{"compound": "monoclinic (P21/c) ZrO2 with Al on 6.25% of the cation sites, Sc on 6.25% of the cation sites and compensating vacancies on 3.12% of the O sites", "system": "stress-free, one quasi-random Zr28Al2Sc2O62 cell", "method": "r²SCAN+rVV10", "remark": "not checked against measurements; a more distorted form of the stress-free polar phase is lower", "relative energy (polar Pca2_1 phase = 0) [meV per formula unit]": -38.1}
{"compound": "elementary step CH3NH* → CH3* + NH* over (Ni,Si)-terminated NiSi(010) indexed with b < a < c", "method": "harmonic transition-state theory on r²SCAN+rVV10//rev-vdW-DF2", "remark": "the same calculation in rev-vdW-DF2 missed its lab check on barriers", "log10 k_fwd (s⁻¹) at 200 °C": -6.0, "log10 k_fwd (s⁻¹) at 300 °C": -2.7, "log10 k_fwd (s⁻¹) at 400 °C": -0.3, "log10(k_rev/s⁻¹) at 300 °C, per site at unit coverages": -12.8}
{"compound": "amorphous InGaZnO_x (In/Ga/Zn molar ratio 1/1/2)", "system": "Zn atom (bonded to 4 O and 1 H; to 4 O without the defect; 1.59 Å from the defect) at an O vacancy holding one H (charge +1; as H on metal; the missing O was bonded to 1 In, 1 Ga and 2 Zn; nearest metals Zn at 1.6 Å, In at 2.0 Å, Ga at 2.5 Å, Zn at 3.1 Å and Zn at 3.3 Å)", "method": "r²SCAN", "remark": "not checked against measurements; a learned potential made the glass; includes a lasting rearrangement of the glass; without the cell's charged background, about 0.2 eV higher per unit of positive charge; with the core hole its sign may differ", "Zn 1s binding energy shift in the initial-state approximation, relative to the Zn mean in the pristine film [eV]": 0.12, "defect-induced initial-state shift in the Zn 1s binding energy of the same atom [eV]": 0.32}
{"compound": "HfO2", "space_group": "#29", "system": "hafnium–oxygen divacancy, charge -1, spin 1/2, on the O site with 3 Hf at a mean 2.10 Å, about C1 symmetry, nucleus: Hf with 8 O at 2.05 to 2.71 Å, 2.71 Å from the atom with the most spin", "method": "DD-PBE0 on HSE06 geometries", "remark": "this charge is never the stable one; the electron may be partly the host's own", "N↑ − N↓ in the atom's Voronoi cell [electrons]": -0.008}
{"compound": "otherwise H-covered Si(001)-2×1", "system": "band of the symmetric Si-H stretch of SiH3 bonded to Ge (2 modes per cell) at the reacting site after the step Si2H6(g) → SiH3* + SiH3* (at the two atoms of one dimer (bare Ge and bare Ge)), 2.4 nm² cell", "method": "PBEsol", "remark": "not checked against measurements; the product may have lower forms", "absolute IR intensity A per cell (E-field perpendicular to the surface) [km/mol]": 35}
{"compound": "indium incorporated at one Al lattice site 1.1 Å beneath the Al3Ti(110) surface (Al-terminated)", "method": "rev-vdW-DF2", "remark": "this method missed its lab check on pure metals; reference state: not fully relaxed", "E_segr from a like site at 4.0 Å depth to this site (negative if exothermic) [eV]": -0.39}
{"compound": "β-Ga2O3", "space_group": "#12", "system": "complex of a fluorine substitutional on oxygen and an oxygen vacancy defect, lowest-energy configuration for each charge state", "method": "r²SCAN", "remark": "not checked against measurements", "lowest eigenvalue of the elastic dipole tensor in charge state +1, with the Fermi level at the VBM (positive for lattice expansion) [eV]": -9.3, "intermediate principal component of the defect elastic dipole in charge state +1, Fermi energy at the valence-band maximum, positive for a defect that expands the host [eV]": -1.0, "largest elastic dipole eigenvalue at charge +1, Fermi energy at the valence-band maximum (positive if the lattice expands) [eV]": 1.7}
{"compound": "F⁻-assisted hydrolysis of the Si–N bond in the silicon nitride cluster model Si(NH2)2(OH)-NHSiH3 in aqueous solution", "system": "3 additional explicit water molecules, 1 M etchant, associative mechanism", "method": "ωB97M-V/SMD//B3LYP-D4", "remark": "this method missed its lab check; ωB97M-V's Si-N barriers are far below those from measured etch rates", "contribution of the gas-phase electronic energy to Δ‡G at T = 25 °C [kJ mol⁻¹]": 73.3, "continuum solvation term of the activation Gibbs energy ΔG‡ at 25 °C [kJ mol⁻¹]": -73.5, "ΔZPVE term in ΔG‡ (25 °C) [kJ mol⁻¹]": 18.3, "thermal enthalpy contribution to the Gibbs free energy of activation at 25 °C [kJ mol⁻¹]": -3.8, "ΔG‡ − ΔH‡ at 25 °C (entropic term, −TΔS‡) [kJ mol⁻¹]": 61.3}
{"compound": "amorphous In-Ga-Zn oxide (In:Ga:Zn = 3:1:1)", "system": "O atom (bonded to 3 In and 1 Zn; 2.97 Å from the defect) at an O vacancy holding one H (charge -1; as H on metal; the missing O was bonded to 2 In and 2 Zn; nearest metals Ga at 1.6 Å, In at 1.6 Å, Zn at 2.1 Å, Ga at 3.2 Å and Zn at 3.4 Å)", "method": "HSE06 on r²SCAN geometries", "remark": "such values missed their lab check; a learned potential made the glass; it may ionize in a larger cell; metals trap two of the electrons, and in HSE06 such forms are almost never as stable as charge +1", "¹⁷O NMR quadrupolar coupling parameter C_Q [MHz]": 3.04}
{"compound": "a Ge dangling bond (backed by two O and one Ge) near the interface of GeO2 on Ge(001) (model 2)", "system": "1.1 Å into the amorphous GeO2 from interface 1, total charge 0, reaction: Ge• + H2 → Ge-H + H", "method": "r²SCAN+rVV10", "remark": "one path at one site in one model; the products have a lower arrangement; not checked against measurements", "reverse activation energy [eV]": 0.04, "energy of reaction (final minus initial state) [eV]": 1.28}
{"compound": "a-Ta2O5 with a surface OH coverage of 4.7 per nm²", "system": "reaction C3H9Si* + H2 → C3H10Si + H* at a full inhibitor layer of (dimethylamino)trimethylsilane (bound by SiMe3(NMe2) + H* → SiC3H9* + C2H7N; 3.9 per nm²), at a gas pressure of 10 Pa, in a 1.27 nm² simulation cell", "method": "transition-state theory on r²SCAN+rVV10", "remark": "this method missed its lab check on layers' densities and losses; one patch of a glass that a learned potential made; the slab has a lower form; with estimated vibrations", "log10 of the first-order pre-exponential factor for reaction of the adsorbed species in s⁻¹ at 250 °C": 9.6, "log k (base 10, k in s⁻¹) for the surface reaction from the adsorbed state at 250 °C": -12.9}
{"compound": "the aqueous cleavage of the Ga-N bond of GaCl2(H2O)-NH2 (a cluster model of GaN) by OH⁻", "system": "3 further explicit waters, etchant at 1 mol/L, hydrolysis", "method": "ωB97M-V/C-PCM//B3LYP-D4", "remark": "this method missed its lab check; the change with temperature is unreliable; the metal has fewer neighbors than in many solids, so may react far more easily than its film; the metal may hold too few waters; ωB97M-V's barriers on metals are below measured ones", "per-bond log10 TST rate (rate in s⁻¹) for 1 M etchant at T = 80 °C": 8.9}
{"compound": "Al adatom on free-standing monolayer 2H-WSe2", "method": "r²SCAN+rVV10", "q at EF = E_VBM + Eg/2 [e]": 1}
{"compound": "amorphous indium gallium oxide with an atomic In:Ga ratio of 1:5", "system": "Ga atom (bonded to 4 O; 3.87 Å from the defect) at an O vacancy (charge +2; the missing O was bonded to 1 In and 2 Ga; nearest metals Ga at 2.0 Å, In at 2.4 Å, Ga at 2.5 Å, Ga at 3.4 Å and Ga at 3.7 Å)", "method": "r²SCAN", "remark": "such values missed their lab check; a learned potential made the glass; the structure isn't a minimum in HSE06; includes a lasting rearrangement of the glass; the sign means little, as η is near 1", "⁷¹Ga quadrupole coupling constant (C_Q) [MHz]": 21.5, "asymmetry parameter η of the electric field gradient tensor": 0.92}
{"compound": "clean (0001) face of beta-Si3N4", "system": "etch step SF4(g) → 3 F (each on 1 Si) + SF (on 1 N), with the surface's Si-N parted (SF4 breaking its S-F bond), 1.50 nm² surface cell", "method": "rev-vdW-DF2//r²SCAN+rVV10", "remark": "not checked against measurements; the surface is metastable, as it has a lower form", "energy change on forming the product from the separated reactants [eV]": -7.84}
{"compound": "pair of neutral Mo and Cs atoms in vacuum", "system": "lowest electronic state found, relative to the separated-atom limit", "method": "scalar-relativistic ωB97M-V", "remark": "not checked against measurements", "energy relative to the separated atoms at R = 0.8 Å [eV]": 654.8, "energy relative to the separated atoms at R = 0.9 Å [eV]": 419.4, "energy relative to the separated atoms at R = 1 Å [eV]": 276.8, "energy relative to the separated atoms at R = 1.1 Å [eV]": 184.9, "energy relative to the separated atoms at R = 1.2 Å [eV]": 124.6, "energy relative to the separated atoms at R = 1.3 Å [eV]": 84.77}
{"compound": "otherwise H-covered Si(001)-2×1 with unrebonded SB steps", "system": "reaction Br* + H* → HBr(g) (recombinative desorption) at two neighbouring atoms of a step's edge (Ge-Br and Ge-H), 4.73 nm² cell", "method": "HSE06-D3(BJ)//r²SCAN+rVV10", "remark": "r2SCAN+rVV10 missed its lab check on barriers; a spin crossing wasn't calculated; a state with two lone dangling bonds may have a lower, spin-polarized form; the saddle may be that of another motion", "energy barrier [eV]": 2.44, "backward barrier from the adsorbed products [eV]": 0.03}
{"compound": "an isolated pair of neutral Ne and Cr atoms", "system": "lowest electronic state found, head-on collision, by centre-of-mass energy", "method": "scalar-relativistic CCSD(T)", "remark": "not checked against measurements", "distance of closest approach at 1 eV [Å]": 1.943, "distance of closest approach at 3 eV [Å]": 1.629, "distance of closest approach at 10 eV [Å]": 1.340, "distance of closest approach at 30 eV [Å]": 1.103, "distance of closest approach at 100 eV [Å]": 0.814, "distance of closest approach at 300 eV [Å]": 0.586}
{"compound": "bare Mo(110) versus methylated amorphous SiO2 (a model of SiOCH), with 2.8 Si-CH3 and 1.4 OH per nm²", "system": "initial uptake of bis(ethylcyclopentadienyl)ruthenium after the inhibitor aniline (100 Pa; a layer with a one-molecule gap in each cell wherever it stays), precursor at 10 Pa", "method": "transition-state theory on rev-vdW-DF2//r²SCAN+rVV10 (no better than guessing on published processes)", "remark": "this method missed its lab check on sticking probabilities; first steps on ideal surfaces, not a film's selectivity; one patch of a glass that a learned potential made; the limits are for a further step that takes 1 s or no time; the slab may have a lower form; this approach missed its lab check on selectivity; uptake on SiOCH is rough", "minimum log10 ratio of the uptake rate on Mo(110) to that on SiOCH at 150 °C": 19.1, "orders of magnitude by which uptake on Mo(110) is faster than on SiOCH at 150 °C, upper limit": 22.0}
{"compound": "amorphous InGaZnO_x (In/Ga/Zn molar ratio 3/1/2)", "system": "O atom (bonded to 1 In and 2 Zn; 3.08 Å from the defect) at an O vacancy holding two H (charge +2; as one H on metal and a hydroxyl; the missing O was bonded to 1 In, 1 Ga and 2 Zn; nearest metals Zn at 1.7 Å, Ga at 2.0 Å, Zn at 2.1 Å, In at 3.0 Å and Ga at 3.4 Å)", "method": "r²SCAN", "remark": "such values missed their lab check; a learned potential made the glass; includes a lasting rearrangement of the glass", "¹⁷O NMR quadrupolar coupling parameter C_Q [MHz]": 4.68, "asymmetry parameter η of the electric field gradient tensor": 0.88}
{"compound": "amorphous SiO2 with 4.1 Si-CH3 per nm²", "system": "O atom (in a molecule with no bond to the surface; bonded to H and S; donating an H bond to O) of intact adsorbed MeSO3H, coverage 0.69 per nm²", "method": "PBEsol ΔSCF on r²SCAN+rVV10 geometries", "remark": "its lab check passed, but had no case like this; one small patch, and a learned potential made the glass", "O 1s binding energy (referenced to the vacuum level of the adsorbate-free surface, calibrated to one measured line) [eV]": 538.18, "O 1s core-level shift with respect to the substrate line [eV]": 0.87}
{"compound": "the reaction TaI* + H* → Ta* + HI* on N-terminated ε-TaN(10-11)", "method": "optB88-vdW//rev-vdW-DF2", "remark": "the same calculation in rev-vdW-DF2 missed its lab check; no saddle, and the path may rise further", "energy of the highest point on the proposed path relative to the reactants adsorbed separately [eV]": 3.49}
{"compound": "CH3NCH* on TiSi2(131) (C54 phase, Si/Ti termination, cell with a < b < c)", "method": "rev-vdW-DF2", "d(C_ads–Si_surf), shortest [Å]": 1.85, "d(C_ads–Ti_surf), shortest [Å]": 2.31, "d(N_ads–Si_surf), shortest [Å]": 1.85, "d(N_ads–Ti_surf), shortest [Å]": 2.29, "internal C-H bond length of the adsorbate [Å]": 1.10, "longest C-N bond length in the adsorbate [Å]": 1.47}
{"compound": "decomposition of adsorbed NH to H and N adatoms over Ru/Si-terminated RuSi(110) (CsCl prototype)", "method": "RPBE//rev-vdW-DF2", "remark": "not checked against measurements", "reaction energy with each species adsorbed separately [eV]": 0.66}